Hf₆Ti₆AlIn₃ (Fmm2) was studied in PET-OMAD-S (machine-learned potential), where its Voigt–Reuss–Hill shear modulus equals 44.23 GPa, its Young's modulus (Voigt–Reuss–Hill average) equals 116.6 GPa, its highest phonon frequency at q = 0 for the cell used in the calculation equals 292.0 1/cm, its mixing enthalpy with respect to Pmm2 Hf₃Ti₃Al₂ and Pmm2 Hf₃Ti₃In₂ equals 3.158 meV per atom, its νH equals 0.318 and its polycrystalline P-wave velocity equals 4.204 km s⁻¹.
HfZrMo₄O₁₆ (Pm) was studied in SevenNet-0+D3(BJ) (machine-learned potential), where its Voigt–Reuss–Hill shear modulus equals 20.98 GPa, its Young's modulus (Voigt–Reuss–Hill average) equals 55.50 GPa, its highest phonon frequency at q = 0 for the cell used in the calculation equals 977.1 1/cm, its mixing enthalpy with respect to Pmn21 ZrMo₂O₈ and Pmn21 HfMo₂O₈ equals 0.127 meV per atom, its νH equals 0.323 and its polycrystalline P-wave velocity equals 4.641 km s⁻¹.
Within MACE-MPA-0 (machine-learned potential), Pt₅Ni (Pm) is found to have a Voigt–Reuss–Hill shear modulus of 44.85 GPa, a Young's modulus (Voigt–Reuss–Hill average) of 126.2 GPa, a νH of 0.406, a polycrystalline P-wave velocity of 3.881 km s⁻¹, a transverse wave speed cT in a polycrystalline solid of 1.541 km s⁻¹ and a θD from the mean sound velocity of 210.0 K.
Cd5ZnS4Se2 (Pmm2) was studied in Stillinger-Weber (force field), where its Voigt–Reuss–Hill shear modulus equals 37.83 GPa, its Young's modulus (Voigt–Reuss–Hill average) equals 94.37 GPa, its νH equals 0.247, its polycrystalline P-wave velocity equals 4.710 km s⁻¹, its transverse wave speed cT in a polycrystalline solid equals 2.729 km s⁻¹ and its θD from the mean sound velocity equals 308.9 K.
Within PET-OMat-S (machine-learned potential), MgTe (Fm-3m) is found to have a Voigt–Reuss–Hill shear modulus of 31.76 GPa, a Young's modulus (Voigt–Reuss–Hill average) of 77.47 GPa, a νH of 0.220, a polycrystalline P-wave velocity of 4.321 km s⁻¹, a transverse wave speed cT in a polycrystalline solid of 2.590 km s⁻¹ and a θD from the mean sound velocity of 285.6 K.
Within PET-OMat-S (machine-learned potential), Mg₃DyY₂ZnSi₂ (Amm2) is found to have a Voigt–Reuss–Hill shear modulus of 43.80 GPa, a Young's modulus (Voigt–Reuss–Hill average) of 108.2 GPa, a highest phonon frequency at q = 0 for the cell used in the calculation of 294.7 1/cm, a νH of 0.235, a polycrystalline P-wave velocity of 5.267 km s⁻¹ and a transverse wave speed cT in a polycrystalline solid of 3.100 km s⁻¹.
Mg₄TeS₃ (Cm) was studied in PET-OMAD-S (machine-learned potential), where its Voigt–Reuss–Hill shear modulus equals 14.98 GPa, its Young's modulus (Voigt–Reuss–Hill average) equals 40.75 GPa, its highest phonon frequency at q = 0 for the cell used in the calculation equals 337.9 1/cm, its mixing enthalpy with respect to P63mc MgTe and P63mc MgS equals 41.42 meV per atom, its νH equals 0.360 and its polycrystalline P-wave velocity equals 5.059 km s⁻¹.
Within PBEsol, MgHg₂Te₃ (Imm2) is found to have a Voigt–Reuss–Hill shear modulus of 12.91 GPa, a Young's modulus (Voigt–Reuss–Hill average) of 34.94 GPa, a νH of 0.353, a polycrystalline P-wave velocity of 2.947 km s⁻¹ and a transverse wave speed cT in a polycrystalline solid of 1.405 km s⁻¹.
Ba₄SrCa₃Te₈ (R-3m) was studied in PET-MAD-S 1.6 (machine-learned potential), where its Voigt–Reuss–Hill shear modulus equals 20.29 GPa, its Young's modulus (Voigt–Reuss–Hill average) equals 51.08 GPa, its elastic tensor component C11 equals 60.17 GPa, its elastic tensor component C12 equals 19.81 GPa, its elastic tensor component C13 equals 25.33 GPa and its elastic tensor component C33 equals 55.89 GPa.
Within PBEsol, ZrSi₂O₆ (C2/c) is found to have a Voigt–Reuss–Hill shear modulus of 53.02 GPa, a Young's modulus (Voigt–Reuss–Hill average) of 133.9 GPa, a νH of 0.262, a polycrystalline P-wave velocity of 6.873 km s⁻¹ and a transverse wave speed cT in a polycrystalline solid of 3.901 km s⁻¹.
Within MACE-MPA-0 (machine-learned potential), V₃Mo₂Rh (P4/mmm) is found to have a Voigt–Reuss–Hill shear modulus of 76.03 GPa, a Young's modulus (Voigt–Reuss–Hill average) of 207.3 GPa, an elastic tensor component C11 of 384.2 GPa, an elastic tensor component C12 of 187.7 GPa, an elastic tensor component C13 of 175.8 GPa and an elastic tensor component C33 of 423.9 GPa.
Pd2Cu5 (C2/m) was studied in PET-OMat-S (machine-learned potential), where its Voigt–Reuss–Hill shear modulus equals 48.98 GPa, its Young's modulus (Voigt–Reuss–Hill average) equals 132.8 GPa, its highest phonon frequency at q = 0 for the cell used in the calculation equals 221.7 1/cm, its νH equals 0.355, its polycrystalline P-wave velocity equals 4.729 km s⁻¹ and its transverse wave speed cT in a polycrystalline solid equals 2.240 km s⁻¹.